Computed values

magnesium diboride (MgB₂) (I4₁/amd) was studied in r2SCAN+rVV10, where its spin polarisation of the current, negative for the minority spin equals 0.00 %, its root-mean-square Fermi velocity equals 10.16 10⁵ m/s, its lowest plasma frequency of any direction equals 3.71 eV, its resistivity times mean free path equals 10.8 10⁻¹⁶ Ω m², its resistivity times mean free path, along the best axis equals 8.1 10⁻¹⁶ Ω m² and its resistivity times mean free path, along the worst axis equals 30.8 10⁻¹⁶ Ω m².